Crystal, Symmetry, System, Method, Remark, Result
HF2⁻ attack on the H-rich nitride or polysilazane model cluster SiH(NH2)2-NHSiH3 in water with rupture of the Si–N bond, -, "3 further explicit waters, etchant at 1 mol/L, associative path", PBE0-D3(BJ)/SMD//B3LYP-D4, "this method missed its lab check; probably overstates the barrier, as another protonated group would leave first; ωB97M-V's Si-N barriers are far below those from measured etch rates", Δ‡G at 25 °C (greatest increase from the reactants or any preceding local minimum) 69.6 kJ mol⁻¹; log10(k_Eyring/s⁻¹) per bond at 25 °C with 1 mol/L etchant 0.6
Nb4CoP, P4/mcc, r2SCAN structure, LAK + Boltzmann transport with a constant mean free path, not checked against measurements, "transverse orbital magnetoresistance Δρ/ρ at Bλ = 100 T nm (averaged over three axes) 4.3 %; transverse orbital magnetoresistance Δρ/ρ at Bλ = 1000 T nm (averaged over three axes) 110 %; longitudinal orbital magnetoresistance Δρ/ρ at Bℓ = 100 T nm, averaged over three axes 1.7 %; longitudinal orbital magnetoresistance Δρ/ρ at Bℓ = 1000 T nm, averaged over three axes 21 %"
a single Al adatom on monolayer MoS2 under 1.5% of biaxial tension, -, -, rev-vdW-DF2, the same calculation in r2SCAN+rVV10 missed its lab check on barriers, minimum activation energy for surface diffusion by hopping 0.236 eV
In3AlAs4, P-43m, "Co on In's site, an ordered alloy", DD-RSH-CAM, this charge state isn't settled, "closest cobalt–arsenic distance, charge state -1 2.51 Å; displacement of Co from the lattice site in charge state -1 0.00 Å"
the reaction PH* → H* + P* on Mo(110), -, -, RPBE//rev-vdW-DF2, not checked against measurements, reaction energy at infinite separation of the adsorbed species -0.71 eV
NiAl, Pm-3m, "free-standing 1.07 nm thick (111) film, 13 atomic layers, both faces Al-terminated, with 7.1 F atoms/nm² adsorbed in an ordered layer on the top face, 300 K, current along [10-1]", PBEsol on rescaled r2SCAN geometries, not checked against measurements, Sharvin conductance per width GSh/W at a Fermi-level offset of -0.2 eV 10.6 G₀/nm; Sharvin conductance per width GSh/W at a Fermi-level offset of -0.1 eV 9.07 G₀/nm; Sharvin conductance per width GSh/W at a Fermi-level offset of +0.1 eV 10.2 G₀/nm; Sharvin conductance per width GSh/W at a Fermi-level offset of +0.2 eV 9.74 G₀/nm
reaction Br2* → 2 Br* on Si-terminated TaSi2(10-12), -, -, RPBE//rev-vdW-DF2, the saddle is mainly another motion than the bond's breaking; a reactant or product has no intact minimum, transition-state energy relative to the gas-phase reactant -0.41 eV
H interstitial in amorphous In-Ga-Zn-O (In:Ga:Zn = 1:1:2), -, mean over sites, HISS, a learned potential made the glass; not checked against measurements; only 11 of 32 sites gave a value; in r2SCAN it would probably ionise first at some sites; a larger cell would probably lower r2SCAN's barrier at most sites, "lowest single-hop barrier from metal-bound H to hydroxyl, charge state -1 1.48 eV"
dissociative electron attachment to gas-phase SiFClBr2 yielding SiFBr2⁻ + Cl, -, -, CCSD(T)//ωB97X-D3(BJ), not checked against measurements, reaction threshold energy from thermochemistry at 0 K 1.72 eV
gas-phase dissociative electron attachment e⁻ + AlCl2(OiPr) → AlCl2⁻ + OiPr, -, -, CCSD(T)//ωB97X-D3(BJ), not checked against measurements, reaction threshold energy from thermochemistry at 0 K 2.67 eV
Pca2_1 Hf0.5Zr0.5O2 (100) slab in vacuum (6 cation layers), -, "polar axis c, Hf and Zr in alternate planes, with 1 HCl taken up on each face per 26 Å² cell", one-shot HSE06 on r2SCAN+rVV10 orbitals and geometries, not checked against measurements, "specific surface energy (mean of both faces, relative to the crystal and free HCl at 0 K) 0.60 J/m2; formation energy relative to monoclinic P21/c bulk and gas-phase HCl at 0 K 225.2 meV per cation; parent bulk phase energy with the monoclinic (P21/c) bulk set to zero 66.1 meV per cation; integral adsorption energy per HCl, starting from the uncovered film (negative for exothermic uptake) -1.356 eV"
a-InGaZnO4 model prepared by cooling at 3 K/ps, -, "O atom (neighbours Ga at 1.82 Å (which has 4 O), Zn at 1.92 Å (4 O), Zn at 1.99 Å (4 O); 2.47 Å from the defect) at interstitial H (charge -1; as H on metal; nearest metals Zn at 1.7 Å, In at 2.0 Å, Ga at 2.4 Å, Zn at 3.0 Å and Ga at 3.1 Å)", LAK on r2SCAN geometries, such values missed their lab check; a learned potential made the glass; usually not the lowest form at this charge, C_Q(¹⁷O) 4.41 MHz; electric field gradient asymmetry parameter 0.39
amorphous oxide with a metal composition of In:Ga:Zn = 2:3:1, -, "O atom (bonded to 2 In, 1 Ga and 1 Zn; 3.56 Å from the defect) at an O vacancy holding one H (charge -1; as H on metal; the missing O was bonded to 2 In, 1 Ga and 1 Zn; nearest metals In at 1.5 Å, In at 1.8 Å, In at 2.6 Å, In at 2.8 Å and Ga at 3.4 Å)", HSE06 on r2SCAN geometries, "such values missed their lab check; a learned potential made the glass; metals trap two of the electrons, and in HSE06 such forms are almost never as stable as charge +1", C_Q(¹⁷O) 3.55 MHz
gaseous TeOCl2⁻, -, "doublet, anion of: dichlorooxotellurium", ωB97X-D3(BJ), -, Te partial atomic charge (Hirshfeld) 0.35 e; O partial atomic charge (Hirshfeld) -0.43 e; partial charge per Cl atom (Hirshfeld) -0.46 e; Hirshfeld ρs(Te) 0.59; Hirshfeld ρs(O) 0.35; Hirshfeld spin density on each chlorine atom 0.03
HfCl4 adsorbed on bare Ru(10-10), -, "coverage 1.09 per nm², intact", vdW-DF2, -, "shortest interfacial Hf-Ru bond, adsorbate Hf to substrate Ru 2.65 Å"
Sc-substituted wurtzite AlN (16.7% cation-site substitution), -, "(0001) film at +1% biaxial strain, one quasi-random Al40Sc8N48 cell, uniform polarization reversal through the layered hexagonal structure", DFT (LDA), -, switched charge density along c divided by two (Ps) 117.6 μC/cm2
amorphous Al2O3 with 7.2 OH per nm², -, "reaction O-H* + MoO2Cl2 → O-MoO2Cl* + HCl at a full inhibitor layer of (diethylamino)trimethylsilane (bound by SiMe3(NEt2) + H* → SiC3H9* + C4H11N; 2.7 per nm²), less one molecule per cell,, 1.11 nm² cell, gas at 10 Pa", transition-state theory on rev-vdW-DF2//r2SCAN+rVV10, not checked against measurements; one patch of a glass that a learned potential made; the slab has a lower form; with estimated vibrations, "log10 of the net turnover frequency in s⁻¹ at 250 °C, neglecting competing reactions -1.6; log10 of the net turnover frequency in s⁻¹ at 400 °C, neglecting competing reactions -1.4; log10 of the net turnover frequency in s⁻¹ at 550 °C, neglecting competing reactions -1.2"
"Ca–Cu pair (neutral atoms, isolated)", -, "lowest electronic state found, spin-unrestricted", scalar-relativistic r2SCAN, -, S² expectation value at an internuclear distance of 0.5 Å 3.75; S² expectation value at an internuclear distance of 0.6 Å 0.77; S² expectation value at an internuclear distance of 0.7 Å 0.76; S² expectation value at an internuclear distance of 0.8 Å 0.76; S² expectation value at an internuclear distance of 0.9 Å 0.76; S² expectation value at an internuclear distance of 1 Å 0.76
B6P, R-3m, -, rev-vdW-DF2, -, minimum B-B distance 1.733 Å; shortest B-P interatomic distance 1.913 Å; minimum P-P distance 2.252 Å
phosphorus adatom layer on the silicon-terminated (112) surface of the tetragonal polymorph of MoSi2, -, 1.24 nm² cell, optB88-vdW//rev-vdW-DF2, not checked against measurements; the surface itself rearranges, "E_f per adsorbate at 7.3 nm⁻² (average, referenced to PH3(g) and H2(g)) -0.73 eV"
clean GaN(11-20), -, "reaction Zn (adatom) + Ga (top layer) → Zn (top layer) + Ga (adatom) (an adatom's exchange into the top layer), 1.14 nm² cell", r2SCAN+rVV10, -, lower limit of the transition-state imaginary frequency 79 cm^-1
"Al/F co-substituted polar orthorhombic HfO2, Al at 3.12% of the cation sublattice and F at 1.56% of the anion sublattice", -, "stress-free, one quasi-random Hf31AlO63F cell, uniform polarization reversal with the polar and spacer layers swapping roles", r2SCAN+rVV10, this method missed its lab check; real films switch at far lower fields, "Ec,int from the path's maximum slope, forward direction 15.1 MV/cm; homogeneous-switching coercive field from the path's steepest slope, backward 13.1 MV/cm"
H3PO4-promoted aqueous-phase hydrolysis of the Si-O linkage in the SiF3-OSi(OH)3 cluster representing SiO2, -, "3 further explicit waters, etchant at 1 mol/L, associative path", LC-ωPBE-D3(BJ)/SMD//B3LYP-D4, this method missed its lab check, G(product complex) − G(separated reactants) at 25 °C 20.3 kJ mol⁻¹
surface reaction CH2CH* → CH2C* + H* on the Si-terminated MnP-type RhSi(011) surface (axes b < a < c), -, -, harmonic transition-state theory on RPBE//rev-vdW-DF2, -, "log10 of the forward rate coefficient in s⁻¹ at 200 °C -1.5; log10 of the forward rate coefficient in s⁻¹ at 300 °C 1.0; log10 of the forward rate coefficient in s⁻¹ at 400 °C 2.7; 300 °C reverse rate constant per site at unit coverages, log10(k/s⁻¹) 7.8"